Task: estimate the DFT (PBEsol) result for MnPdNi₂ intermetallic (I4̄m2) (remark: not the ground state).
Answer: volume 12 Å³/atom

Task: estimate the DFT (PBEsol) result for palladium nickel germanide (PdNiGe₂) (Pmc2₁).
Answer: energy of formation -0.4 eV/atom

Task: estimate the DFT (PBE) result for LiAg intermetallic (R3̄m) (superlattice, 1/1 stacking).
Answer: resistivity times mean free path, ρλ (along c) 11.14 10⁻¹⁶ Ω m²

Task: estimate the DFT (PBEsol) result for Cd₄TeSSe₂ (P3m1) (superlattice, 2/2 stacking).
Answer: energy of formation -0.5 eV/atom

Task: estimate the BLYP result for MgZnCd2Te4 (Pmm2) (1 + 1 superlattice).
Answer: mean electron mass 0.10 m_e

Q: What does DFT (r2SCAN) give for WMoP₂As₂ (Cm)?
A: The density of states within about 0.4 eV of the Fermi level is 0.203 states/eV per atom.

Q: What does DFT (r2SCAN) give for CaAl2Si2-type BaCd₂As₂ (P3̄m1)?
A: The volume is 28 Å³/atom.

Q: What does SCAN give for K2SeBr6 (Fm-3m)?
A: The mean electron mass is 0.36 m_e.